DFT results

BH3 adsorbed on Mo(110) already carrying 7.1 F adatoms per square nanometre, periodic surface cell of 1.12 square nanometres / rev-vdW-DF2 (remark: the layer rearranges into a higher form than its reference, and a lower one may exist) / adsorbate net charge from Bader charge analysis -0.64 e / ΔWF on adsorption -0.19 eV / wavenumber of the stiffest harmonic adsorbate mode 2220 cm⁻¹
diffusion of the Si vacancy in bulk tetragonal MoSi2 / DFT-PBEsol (remark: the same calculation in r2SCAN missed its lab check) / E_mig 0.59 eV
an interstitial O2 molecule in amorphous In-Zn oxide (In:Zn = 1:3), mean over sites beside voids / HSE06 (relaxed in HSE06) (remark: a learned potential made the glass; not checked against measurements, and a related check on crystals missed) / Ec − ε(2-/0) 0.54 eV / Ec − ε(1-/0) 0.75 eV / Ec − ε(2-/1-) 0.33 eV
a free-standing (112) film of 8 cation layers cut from tetragonal (P42/nmc) HfO2, indexed on a 3.6 × 3.6 × 5.2 Å cell, with 1 × (O added as a peroxide) on each face per 36 Å² cell / PBEsol on r²SCAN+rVV10 geometries (remark: not checked against measurements) / surface energy per unit area (mean of both faces, relative to the crystal and free O2 at 0 K) 1.40 J/m^2 / E − E_ref (ref.: bulk monoclinic P21/c with isolated O2 at 0 K) 530.7 meV per cation / bulk energy difference ΔE, parent phase minus monoclinic (P21/c) phase 134.8 meV per cation / E_ads per O bound as peroxide (vs. bare film + O2, negative if favorable) -0.700 eV / unsigned vacuum potential jump ΔV_vac between opposite faces 1.00 eV
gas-phase ion-pair process e⁻ + Ta(OH)3 → Ta(OH)2⁺ + OH⁻ + e⁻ / CCSD(T)//ωB97X-D3(BJ) (remark: not checked against measurements; a ground state's spin is unsure) / thermochemical onset at 0 K 10.57 eV
nitrogen substituting for oxygen in amorphous indium gallium oxide with In:Ga = 1:2, O site, original bond lengths 1.83 Å (Ga), 2.06 Å (In), 2.15 Å (In) / DFT-r2SCAN (remark: a learned potential made the glass; not checked against measurements, and a related check on crystals missed; the RPA puts such levels lower in energy; one site in one model) / Ec − ε(1-/1+) 0.72 eV
amorphous Ga-Zn-O with Ga:Zn = 1:5, Zn atom (bonded to 4 O; 2.75 Å from the defect) at an O vacancy holding two H (charge +2; as one H on metal and a hydroxyl; the missing O was bonded to 4 Zn; nearest metals Zn at 2.1 Å, Zn at 2.2 Å, Zn at 2.3 Å, Zn at 2.8 Å and Zn at 3.7 Å) / DFT-r2SCAN (remark: such values missed their lab check; a learned potential made the glass) / electric quadrupole interaction constant C_Q(⁶⁷Zn) 23.1 MHz / electric field gradient asymmetry parameter 0.52
(100) surface of β-ZrF4, reaction Zr* + F* + HCOOH(g) → Zr(HCOO)* + HF(g) at a top Zr atom (originally bonded to 6 F), in-plane supercell area: 1.54 nm2 / ωB97M-V//r²SCAN+rVV10 (remark: not checked against measurements) / ΔE_uptake of the ligand -0.54 eV